1. SnGeO4 [I-4m2, No. 119], neutral Sn on the Ge site (Sn(Ge)), 30-site supercell: DFT (PBE) mean outward shift of the defect site's first shell of neighbours 0.114 Å, largest shift of a host atom 0.157 Å
2. CsRbTi4C2P2 [I4mm, No. 107]: PBE0 (remark: doubtful: it includes the strain energy of another functional's geometry) energy of mixing from RbTi2CP and CsTi2CP in the P4mm structure 3.473 meV/atom
3. Pt2GeCO2 [Pc, No. 7], (010) facet, 5.4 Å slab: DFT (PBE) (remark: doubtful: it includes the strain energy of another functional's geometry) surface energy 0.28 J/m2
4. AuTlGa [Imma, No. 74]: DFT (PBEsol) (remark: doubtful: it includes the strain energy of another functional's geometry) energy of mixing from AuTl2 and AuGa2 in the I4/mcm structure 32.39 meV/atom